## InS2Y [R-3m, #166], at the lattice parameters of ScInS2
HSE06 results
theoretical smallest direct gap: 1.935 eV

## AlB4N5 [Imm2], +2% biaxial strain in the (001) plane
HSE06 results
theoretical smallest direct gap: 4.615 eV

## Mg2CdZnO4 [R3m]
GW (G₀W₀@HSE06) results
theoretical smallest direct gap: 3.726 eV

## Ag5Ba2LaSSe5 [Cm, #8], (010) biaxial strain, ε = -1%
r2SCAN50 results
theoretical smallest direct gap: 4.684 eV

## B2BaMgO5 [C2, #5], (100) biaxial strain, ε = -1%
HSE06 results
theoretical smallest direct gap: 6.455 eV
energy relative to the unstrained cell: 0.922 meV/atom
mean in-plane stress, positive in tension: -1.122 GPa

## silicon carbide [Imm2, #44], under an applied pressure of 10 GPa
GW (G₀W₀@HSE06) results
theoretical smallest direct gap: 2.657 eV
lab value: SiC (3C, F-43m) at ambient pressure: smallest direct gap 6.0 eV (298 K)

## Cd3HgTe4 [R3m, #160], under uniaxial strain of +2.25% in the [1-100] direction, other dimensions fixed
HSE06 results
theoretical smallest direct gap: 0.805 eV
energy relative to the unstrained cell: 3.506 meV/atom
uniaxial stress, positive in tension: 1.395 GPa
lab value: Cd0.75Hg0.25Te (alloy, F-43m): optical gap 1.03 eV (film, electrodeposited, annealed at 300 C, optical absorption)

## CuRbS [P63/mmc, #194]
HSE06 results
theoretical smallest direct gap: 1.517 eV
hole mass (harmonic mean over directions): 0.370 m_e
shear modulus (Hill average): 25.87 GPa
Young's modulus (Hill average): 64.10 GPa
elastic constant C11: 98.08 GPa
elastic constant C12: 31.84 GPa

## TiPt2Se5Te [Cm]
HSE06+D3(BJ) results
theoretical smallest direct gap: 0.640 eV

## CuAgGeS2Te [Cm], +3% biaxial strain in the (010) plane, other dimensions held
mBJ results
theoretical smallest direct gap: 0.610 eV

## silver aluminum sulfide [P3m1, #156], (10-10) biaxial strain, ε = -1%
HSE06 results
theoretical smallest direct gap: 3.042 eV
energy relative to the unstrained cell: 1.963 meV/atom
mean in-plane stress, positive in tension: -1.719 GPa
lab value: unstrained AgAlS2 (chalcopyrite, I-42d): band gap 3.13 eV

## CdMg3O4 [Pmm2, #25]
DD-RSH-CAM results
theoretical smallest direct gap: 5.173 eV